the C<sub>6</sub>Te<sub>2</sub>F<sub>12</sub>(110) surface [P2<sub>1</sub>/c] was studied in r2SCAN+rVV10, where its surface energy equals 0.1 J/m^2.